We ran r2SCAN ΔSCF on HSE06 geometries on an O atom (bonded to 1 Al at 1.78 Å, 1 Ga at 1.88 Å and 1 In at 2.23 Å; 2.0 Å from the defect's centre; 0.5 Å into the amorphous InGa3Zn2O8 from the interface) at an O vacancy (charge 0; 0.2 Å into the amorphous InGa3Zn2O8 from the interface) in a stack of amorphous Al2O3 on amorphous InGa3Zn2O8 (remark: atoms' shifts narrowly missed their lab check; one small model of the interface) and found that its XPS binding-energy shift of O 1s from the same atom's defect-free value is -0.49 eV. When the H-H pair (H_i–H_i) in theta-Al2O3 (charge +1, spin 1/2, about C1 symmetry, nucleus: O with 3 Al at 1.77 to 1.87 Å, 2.19 Å from the atom with the most spin) is calculated with PBEsol on HSE06 geometries (remark: this charge is never the stable one), the isotropic ¹⁷O hyperfine constant A_iso is -39.3 MHz, the anisotropic part b of the ¹⁷O hyperfine interaction (A∥ = a_iso + 2b) is -8.14 MHz, the ¹⁷O quadrupolar coupling constant CQ is 2.71 MHz and the local spin population from Voronoi analysis is 0.049 electrons. When a silicon dangling bond with three oxygen back bonds near the interface between SiO2 and the polar surfaces of 4H-SiC (4.6 Å into the amorphous SiO2 from interface 1, the Si face, (0001), of 4H-SiC against SiO2, total charge +1, reaction: Si-H → bare Si + H on a nearby anion) is calculated with HISS (remark: one path at one site in one model; the same calculation in HSE06 missed its lab check), the energy of the transition state relative to the neutral passivated site alone and a hole at the valence edge of 4H-SiC is 2.46 eV. We ran DFT (PBEsol) on Ge/Ti-codoped ZrO2 in the antipolar Pbca phase, 3.12 cation% Ge and 3.12 cation% Ti (stress-free, one quasi-random Zr30GeTiO64 cell) (remark: not checked against measurements) and found that its energy relative to the polar orthorhombic Pca2_1 phase is 0.9 meV per formula unit. When aqueous-phase scission of the gallium–nitrogen bond in GaCl2(H2O)-NHGa(OH)2(H2O) (a molecular model for GaN) by the F⁻ ion (3 further explicit waters, etchant at 1 mol/L, a path on which the metal first binds the new group) is calculated with ωB97M-V/SMD//B3LYP-D4 (remark: this method missed its lab check; includes the metal's uptake of water; the metal may hold too few waters; forms with a further bridge, which can be much lower, were left out), the relative Gibbs energy of the pre-reactive complex (25 °C, separated reactants as zero) is 3.5 kJ/mol, the first transition-state Gibbs energy referenced to infinitely separated reactants (gallium–fluorine bond formation and 2 hydrogen transfers, 25 °C) is 21.3 kJ/mol, the intermediate free energy referenced to the free reactants (bond not yet broken, entering group other than water bonded to the metal, 25 °C) is -9.1 kJ/mol, the Gibbs energy at 25 °C of the second transition state, where the gallium–nitrogen bond breaks, referenced to infinitely separated reactants is 45.5 kJ/mol and the relative Gibbs energy of the post-reaction complex (25 °C, separated reactants as zero) is -33.1 kJ/mol. When Co substituting for Mo next to O substituting for S in free-standing single-layer 2H-MoS2 is calculated with r2SCAN+rVV10, the stable charge state at midgap Fermi level is 0.00 e. When a single Bi adatom at an A step (with a square microfacet) of Cu(111) is calculated with r2SCAN+rVV10, the first-neighbor distance to Cu at the foot of the step is 2.68 Å, the net Bader charge at the bottom of the step is 0.11 e and the Hirshfeld local magnetic moment magnitude at the bottom of the step is 0.00 μ_B. When wurtzite GaN with Sr on 12.5% of the cation sites and Zr on 12.5% of the cation sites (stress-free, one quasi-random Ga36Sr6Zr6N48 cell, uniform polarization reversal through the layered hexagonal structure) is calculated with HSE06 on r2SCAN+rVV10 geometries, the calculated band gap (at the transition state) is 2.1 eV. When the reaction O-H* + Ta(NtBu)(NEt2)3 → O-Ta(NtBu)(NEt2)2* + HNEt2 (first ligand exchange) on m-ZrO2(001) surface hydroxylated with 7.5 bridge-bonded OH per nm² (1.07 nm² cell) is calculated with HSE06-D3(BJ)//r2SCAN+rVV10 (remark: not checked against measurements), the adsorption energy prior to reaction, negative for binding is -1.88 eV, the energy of reaction between isolated reactants and isolated products is -1.29 eV, the E(separated products, best site found) − E(separated reactants) is -2.78 eV, the reaction energy ΔE, separated reactants → adsorbed products (before desorption) is -2.06 eV and the desorption energy of the gas-phase product is 0.77 eV. When bond cleavage in NH3* to yield NH2* and H* on Mo(110) with an acetylacetonate adlayer of 2.3 ligands nm⁻² (1.75 nm² cell, acac: acetylacetonate) is calculated with r2SCAN+rVV10//rev-vdW-DF2 (remark: not checked against measurements; the layer rearranges into a lower form than its reference; the layer has a lower arrangement that the search missed), the energy change of the surface reaction, each species adsorbed on its own is -0.99 eV. We ran HSE06 on r2SCAN geometries on an O atom (bonded to 2 Ga and 1 Zn; 3.46 Å from the defect) at interstitial H (charge +1; as a hydroxyl; nearest metals Zn at 2.5 Å, Zn at 2.5 Å, In at 2.6 Å, In at 2.7 Å and In at 2.8 Å) in amorphous In-Ga-Zn oxide (In:Ga:Zn = 1:3:2) (remark: such values missed their lab check; a learned potential made the glass) and found that its ¹⁷O NMR quadrupolar coupling parameter C_Q is 6.36 MHz. We ran ωB97M-V/SMD//B3LYP-D4 on the aqueous cleavage of the Si-O bond of Si(OH)2-O in the ring Si(OH)2O(SiH2O) (a cluster model of strained SiO2) by F⁻ with NH4⁺ (3 further explicit waters, etchant at 1 mol/L, its parts already together, associative path) (remark: this method missed its lab check) and found that its Gibbs free energy barrier at 25 °C (largest rise from the reactants or any preceding minimum) is 19.1 kJ/mol and its log10(k_Eyring/s⁻¹) per bond at 25 °C with 1 mol/L pre-associated etchant is 9.4. We ran HSE06 hybrid DFT on V_In near the interface of coherently strained In0.5Ga0.5As on InP(001) (6.7 Å into the InP from interface 1, at a site bonded to 4 P) (remark: one site in one model; a metastable level; the defect moves or rebonds away from this site; not converged with the cell's size; this method missed its lab check; includes rebonding) and found that its ET,vert(-2→-1) − EV(In0.5Ga0.5As) is -0.05 eV, its structural relaxation energy after vertical charging, q = -2 to q = -1 is 0.40 eV and its mass-weighted distortion ΔQ (-1/-2) is 23.8 amu^½ Å. When aluminum- and titanium-doped Pca2_1 Hf0.5Zr0.5O2 with the two dopants on 6.25% and 3.12% of the cation sites respectively and 1.56% of the O sites vacant for charge compensation (stress-free, one quasi-random Zr15Hf14Al2TiO63 cell, uniform polarization reversal with the polar and spacer layers swapping roles) is calculated with r2SCAN meta-GGA (remark: not checked against measurements), the polarisation switching barrier is 31.9 meV per formula unit, the energy difference between the reversed and initial states at fixed dopant positions is 19.0 meV per formula unit and the Psp (half the switching charge along c) is 36.9 μC/cm². When a Ga atom (with a share of the trapped electrons; neighbours O at 1.87, 1.91 and 1.93 Å; nearest metal In at 2.93 Å; 1.49 Å from the defect) at an O vacancy (charge 0; the missing O was bonded to 1 In and 2 Ga; nearest metals Ga at 1.5 Å, In at 2.1 Å, Ga at 2.1 Å, In at 3.0 Å and In at 3.5 Å) in indium gallium oxide (amorphous, 2 In per 1 Ga) is calculated with LAK ΔSCF on r2SCAN geometries (remark: not checked against measurements; a learned potential made the glass), the ΔBE(Ga 2p) relative to the Ga mean in the defect-free film is -0.62 eV. We ran PBE0-D4//rev-vdW-DF2 on the sublimation 1/2 Ga2(C5H9O2)2(C4H9)4(s) → GaC13H27O2(g) (C5H9O2 has SMILES [O-]CC1CCCO1, C4H9 has SMILES [CH2-]C(C)C) (molecular crystal, space group P-1, 1 formula unit per primitive cell, hypothetical packing copied from the Al analogue) (remark: the same calculation in rev-vdW-DF2 missed its lab check on differences between like compounds) and found that its static energy of sublimation ΔE_sub, phonons and molecular vibrations excluded is 143.8 kJ/mol and its enthalpy of sublimation at 298 K is 139.5 kJ/mol. We ran r2SCAN meta-GGA on fluorine diffusing along a symmetric Σ3 (111)[1-10] tilt boundary in FCC rhodium (remark: this method missed its lab check) and found that its Q along [1-10] (formation + migration) is 2.31 eV, its Q along [11-2] (formation + migration) is 2.31 eV, its change in diffusion activation energy from bulk to boundary (direction of lowest activation energy) is -0.15 eV and its minimum Qgb plus segregation energy, relative to lattice diffusion is -0.31 eV. When an O atom (bonded to 3 Ga; 2.76 Å from the defect) at an O vacancy (charge +2; the missing O was bonded to 3 Ga; nearest metals Ga at 2.2 Å, Ga at 2.5 Å, Ga at 2.5 Å, Ga at 3.0 Å and Ga at 3.6 Å) in amorphous-phase Ga2O3 is calculated with r2SCAN meta-GGA (remark: not checked against measurements; a learned potential made the glass; without the cell's charged background, about 0.2 eV higher per unit of positive charge; with the core hole its sign may differ), the initial-state chemical shift of the O 1s binding energy from its mean in the defect-free film is -0.29 eV and the O 1s binding energy shift in the initial-state approximation, relative to the same atom without the defect is -0.05 eV. We ran r2SCAN meta-GGA on cleavage along a (10-10) plane decorated with Cu interstitials in GaN [P6_3mc] (wurtzite structure, 1.51 Cu per nm² or 1 per 4 primitive cells of the plane, neutral cell, cut between atomic planes 1.84 Å apart, with Ga and N outermost on both sides, with Cu on the relaxed surface after cleaving) (remark: may be a surface state) and found that its ionization energy from the highest occupied level of the Cu-containing surface is 4.77 eV. When Si on the Y site (SiY) in cubic O3Y2 (on the Y site with 6 O neighbours at a mean 2.28 Å, net spin 0 μB at charge -1 and 1 μB at charge -2, in a metastable form at charge -1) is calculated with r2SCAN meta-GGA (remark: it has rearranged away from the named sites; the host also self-traps holes; such barriers missed their lab check, and real ones can be far lower), the Marcus barrier for hole capture in charge state -2 is 2.33 eV. We ran r2SCAN meta-GGA on the Mg-As pair (MgSi–AsSi) in 4H-CSi (4H polytype, charge -1, C1 symmetry, local vibrational mode: the 3rd highest of 5, mostly of atoms other than the defect's Mg, in a phonon gap) (remark: its lab check passed, but had no case like this; the structure may be metastable in r2SCAN) and found that its ²⁴Mg → ²⁶Mg isotope shift of the harmonic frequency (defect Mg atom substituted) is -1.3 cm^-1 and its change in harmonic vibrational frequency when carbon-13 replaces one carbon-12 atom 2.09 Å from the defect's magnesium is -17.1 cm^-1. When acid hydrolysis of the Ti–O bond in the TiO2 cluster model Ti(OH)3-OTi(OH)3 by aqueous H3O⁺ (no further explicit waters, etchant at 1 mol/L, hydrolysis) is calculated with PBE0-D3(BJ)/SMD//B3LYP-D4 (remark: this method missed its lab check; the change with temperature is unreliable; the metal has fewer neighbors than in many solids, so may react far more easily than its film; the metal may hold too few waters; with so few waters the barrier may be far off; ωB97M-V's barriers on metals are below measured ones; forms with a further bridge, which can be much lower, were left out), the per-bond log10 TST rate (rate in s⁻¹) for 1 M etchant at T = 80 °C is 5.4 and the per-bond log10 TST rate (rate in s⁻¹) for 1 M etchant at T = 160 °C is 6.9. We ran RPBE on P at the coincidence interface of Ir(111) with TiN(001) (one solute atom per 1.02 nm², matched at 16:11 surface cells, rotated by 4.3°, TiN strained by 3.6% and 0.3%) (remark: not checked against measurements; an idealized interface, with no sites tried inside the TiN) and found that its solute binding energy at the most stable site relative to a substitutional site in bulk Ir, negative if bound is -1.28 eV. When one H2 molecule in vitreous ZrSiO4 (at one cell's bottleneck, in a ring of 3 Zr, 3 Si and 6 O atoms, centred 1.27 Å from the nearest atom of the undisturbed glass, closest contact H to O 1.94 Å) is calculated with r2SCAN+rVV10 (remark: a learned potential made the glass; bonds of the glass change), the diffusion jump length λ is 2.5 Å, the maximum displacement of any glass atom between the initial and final states of the hop is 0.5 Å, the single-hop migration barrier from the shallower site (coarser settings) is 0.35 eV and the saddle-point energy of that single hop relative to its lower-energy endpoint (lower-precision settings) is 0.52 eV.